First-principles data

| Crystal | Symmetry | Functional | Result |
|---|---|---|---|
| tetragonal ZnFe2F6 | P4_2/mnm, tetragonal | r2SCAN+U | elastic tensor component C11 131 GPa; elastic tensor component C12 102 GPa; elastic tensor component C13 94.9 GPa; elastic tensor component C33 185 GPa; elastic tensor component C44 34.8 GPa; elastic tensor component C66 83.6 GPa |
| tetragonal LaAu2InGa | P4/nmm, tetragonal | r2SCAN | 5d-projected local density of states at the Fermi level per eV per lanthanum atom 1.08; 4f-projected local density of states at the Fermi level per eV per lanthanum atom 0.12; 5d-projected local density of states at the Fermi level per eV per gold atom 0.12; 5s-projected local density of states at the Fermi level per eV per indium atom 0.045; 5p-projected local density of states at the Fermi level per eV per indium atom 0.67; 4s-projected local density of states at the Fermi level per eV per gallium atom 0.064 |